- N dangling bond backed by three Ga, with the N replaced by Se, near the HfO2/GaN(0001) interface, 1.2 Å inside GaN from interface 2, HfO2/GaN on the (000-1) N face: HISS (remark: one site in one model; not checked against measurements) passivation reaction energy (negative if exothermic) exchanging atoms with trigonal Se and N2 molecules (Fermi level at mid-gap of GaN) -0.32 eV